HSE06 predicts that W-site Re (Re_W) in WRh3 (#194) (25% Re) has a density of states within about 0.4 eV of the Fermi energy of 0.588 states/eV per atom. HSE06 gives HfTi3C2Si2 (#6) a density of states within about 0.4 eV of the Fermi energy of 0.339 states/eV per atom. LDA gives In substituting for Sn (site 3 of 4) in TaSn4S7Se3 (P3m1) (1 in 12) a density of states within about 0.4 eV of the Fermi energy of 0.230 states/eV per atom. PBEsol predicts that Fe substituting for Ru in Mg2RuPt9 (P4/mmm) (1 in 4) has a density of states within about 0.4 eV of the Fermi energy of 0.884 states/eV per atom, a DOS spin polarization near EF of -1.01 %, a M_tot per cell of 4.537 Bohr magnetons and a largest on-site spin moment of 3.274 Bohr magnetons. HSE06 predicts that a neutral Cu-on-Pt antisite defect (Cu_Pt) (site 2 of 3) in Pt5Cu6Zn (#71) (36-atom cell) has a density of states within about 0.4 eV of the Fermi energy of 0.305 states/eV per atom. PBEsol predicts that neutral H in an interstitial position (H_i) in NiAs-type AlP (48-atom cell) has a density of states within about 0.4 eV of the Fermi energy of 0.141 states/eV per atom. PBEsol predicts that Ra2YOsO6 (#139) (remark: not the ground state; doubtful: the moment doesn't fit the electron count, so bands are partly filled on this k-mesh) has a density of states within about 0.4 eV of the Fermi energy of 0.292 states/eV per atom, a DOS spin polarization near EF of 38.42 % and a largest on-site spin moment of 1.371 Bohr magnetons. r²SCAN+D3(BJ)-ATM predicts that Sr2Pd4InAs3 (#21) has a density of states within about 0.4 eV of the Fermi energy of 0.508 states/eV per atom. HSE06 gives In substituting for Mg (12-fold site) in Mg9LaGa3 (P-1) (1 in 18) a density of states within about 0.4 eV of the Fermi energy of 0.345 states/eV per atom. r²SCAN+rVV10 gives NbMo3Se4Te4 (#156) a density of states within about 0.4 eV of the Fermi energy of 0.309 states/eV per atom. vdW-DF3-opt1 gives a neutral Y vacancy (14-fold site) in Y6NiIn2 (P-62m) (27-atom cell) a density of states within about 0.4 eV of the Fermi energy of 1.270 states/eV per atom. LDA gives Fe3Pt2Ni5 (#123) a density of states within about 0.4 eV of the Fermi energy of 1.187 states/eV per atom, a DOS spin polarization near EF of -33.40 % and a largest on-site spin moment of 2.616 Bohr magnetons. OFR2 gives MoP (P3m1) a density of states within about 0.4 eV of the Fermi energy of 0.416 states/eV per atom. BEEF-vdW gives WMoIrAg (#25) a density of states within about 0.4 eV of the Fermi energy of 0.751 states/eV per atom. LDA predicts that Zr2Ir3In2 (#166) has a density of states within about 0.4 eV of the Fermi energy of 0.369 states/eV per atom. r²SCAN+SOC gives Sb-site Sn (Sn_Sb) in Sc4SbTe3 (#65) (1 in 4) a density of states within about 0.4 eV of the Fermi energy of 0.650 states/eV per atom. OFR2 predicts that a neutral missing W atom (Va_W) in V2W2CN3 (#42) (24-atom cell) has a density of states within about 0.4 eV of the Fermi energy of 0.296 states/eV per atom, a DOS spin polarization near EF of 10.30 %, a M_tot per cell of 1.647 Bohr magnetons and a largest on-site spin moment of 0.599 Bohr magnetons. HSE06 gives Ta4GaC3 (#194) a density of states within about 0.4 eV of the Fermi energy of 0.259 states/eV per atom, a Hill-averaged shear modulus GH of 161.4 GPa, an E_Hill of 401.0 GPa, an elastic modulus C11 of 476.7 GPa, an elastic modulus C12 of 169.0 GPa and an elastic modulus C13 of 164.9 GPa. PBEsol predicts that a neutral Ru vacancy in CaRuFeSi2 (I-4m2) (25-atom cell) (remark: doubtful: the cells may be in different spin or electronic states, so their differences needn't come from the stated change) has a density of states within about 0.4 eV of the Fermi energy of 0.737 states/eV per atom. HSEsol predicts that V3C2Si (#194) has a density of states within about 0.4 eV of the Fermi energy of 0.501 states/eV per atom. MS1 predicts that Se substituting for Cd in CdO (Fm-3m) (1 in 16) has a density of states within about 0.4 eV of the Fermi energy of 0.066 states/eV per atom. LDA predicts that Ta2Mn3Au (#194) has a density of states within about 0.4 eV of the Fermi energy of 1.014 states/eV per atom. HSE06 gives a neutral Cu-on-Au antisite (next to 2 Au and 10 Cu) in Au3Cu7 (P-1) (30-atom cell) a density of states within about 0.4 eV of the Fermi energy of 0.224 states/eV per atom. PBEsol gives a neutral missing Ti atom (v_Ti) (site 2 of 3) in Ti5TaC5 (#2) (33-atom cell) a density of states within about 0.4 eV of the Fermi energy of 0.387 states/eV per atom.